interstitial hydrogen near the interface between Si₃N₄ and Si(001), 2.1 Å into Si from interface 1, 1 Si bonds at q = +1, 1 Si bonds at q = -1
functional: hybrid DFT (HSE06)
remark: one site in one model; one charge is only metastable; this method missed its lab check
optical (vertical) transition level ε_opt(-1→0) above the valence band edge of Si: 1.10 eV
structural relaxation energy after vertical charging, q = -1 to q = 0: 0.21 eV
offset ΔQ of the potential energy minima in the configuration coordinate diagram, 0/-1: 2.0 amu^½ Å

SiO2 on Si(001) under 1.5% biaxial compression, Si dangling bond (backed by three Si, a centre of the Pb family) near the interface, 0.9 Å deep in Si, measured from interface 1
functional: hybrid DFT (HSE06)
remark: one site in one model; this method failed its lab check
optical (vertical) transition level ε_opt(0→-1) above the valence band edge of Si: 1.13 eV
structural relaxation energy after vertical charging, q = 0 to q = -1: 0.41 eV
optical (vertical) transition level ε_opt(-1→0) above the valence band edge of Si: 0.28 eV
structural relaxation energy after vertical charging, q = -1 to q = 0: 0.44 eV
offset ΔQ of the potential energy minima in the configuration coordinate diagram, 0/-1: 3.1 amu^½ Å

an O vacancy near the interface of HfO2/SiO2 on Si(001), 2.2 Å into the amorphous SiO2 from interface 1, the upper (001) face of Si against SiO2, at a site bonded to 2 Si
functional: hybrid DFT (HSE06)
remark: one site in one model; one charge is only metastable; not converged with the cell's size; this method missed its lab check; includes rebonding
optical (vertical) transition level ε_opt(+1→0) above the valence band edge of Si: 1.43 eV
structural relaxation energy after vertical charging, q = +1 to q = 0: 2.39 eV
offset ΔQ of the potential energy minima in the configuration coordinate diagram, +1/0: 19.0 amu^½ Å

vacant O site near the junction of HfO₂ with the (001) surface of Si, 2.6 Å inside the a-HfO₂ layer, measured from interface 2 at the lower Si (001) face, site with 3 Hf neighbours
functional: hybrid DFT (HSE06)
remark: one site in one model; one charge is only metastable; the glass itself may hold the carrier; this method missed its lab check; includes rebonding
optical (vertical) transition level ε_opt(0→+1) above the valence band edge of Si: 0.33 eV
structural relaxation energy after vertical charging, q = 0 to q = +1: 1.25 eV
offset ΔQ of the potential energy minima in the configuration coordinate diagram, +1/0: 7.7 amu^½ Å